* film of YIr on InGaAs₂(001): r²SCAN energy per unit interface area -0.28 J/m²
* tetragonal ZnSnP₂(100) grown on tetragonal InGaP₂(001) [zincblende (100)], coincidence cell 2: r2SCAN+rVV10 (remark: not checked against measurements) barrier height for holes going from ZnSnP₂ to InGaP₂ 0.09 eV, barrier height for electrons going from InGaP₂ to ZnSnP₂ 0.00 eV
* tetragonal TaO₂(100)/trigonal HfS₂(0001) stack: r2SCAN+rVV10 (remark: this method failed a lab check: work of separation) work of separation per unit area 0.24 J/m²
* PbZr0.75Hf0.25O3/BiScO3 on BiScO3(001): a dielectric-dependent hybrid+SOC (remark: this method failed a lab check: barrier for electrons) barrier height for electrons going from PbZr₀.₇₅Hf₀.₂₅O₃ to BiScO₃ 0.664 eV